La3O in R-3c, no. 167 by vdW-DF2 → average DOS within approximately ±0.2 eV of the Fermi level 1.346 states/eV per atom
PdNi2In in P4/mmm, no. 123 by v2-sregTM → average DOS within approximately ±0.2 eV of the Fermi level 0.783 states/eV per atom, average Fermi velocity 2.968 10⁵ m/s, spin polarization near EF -63.01 %, largest atomic spin magnetic moment 0.374 μB
VPt3 in Pmmn, no. 59 by LDA → average DOS within approximately ±0.2 eV of the Fermi level 0.900 states/eV per atom
V3Mn4Ge in R-3m, no. 166 by MS-PBEl (remark: doubtful) → average DOS within approximately ±0.2 eV of the Fermi level 0.336 states/eV per atom, spin polarization near EF 43.12 %, largest atomic spin magnetic moment 2.953 μB
Mo3Al2 in P4/mbm, no. 127 by rev-vdW-DF2 → average DOS within approximately ±0.2 eV of the Fermi level 0.831 states/eV per atom
MnGa2Al6 in P-62m, -2% uniaxial strain along [0001] by HSE06 → average DOS within approximately ±0.2 eV of the Fermi level 0.200 states/eV per atom, strain energy 2.920 meV atom⁻¹, σ (uniaxial, tension positive) -2.896 GPa
NiAs-type VS in P63/mmc, at 7.5 GPa by r2SCAN → average DOS within approximately ±0.2 eV of the Fermi level 0.686 states/eV per atom, average Fermi velocity 3.869 10⁵ m/s
Mn2FeNi3 in P4/mmm, no. 123 by mBEEF → average DOS within approximately ±0.2 eV of the Fermi level 0.581 states/eV per atom, spin polarization near EF -30.73 %, largest atomic spin magnetic moment 3.458 μB